First-principles data

* LiFeBr2I2 [C2], +1.5% biaxial strain in the (001) plane, other dimensions held: PBEsol maximum local spin moment 3.575 μB, energy difference ΔE with respect to the unstrained lattice 0.803 meV per atom, average in-plane stress (tensile positive) 0.242 GPa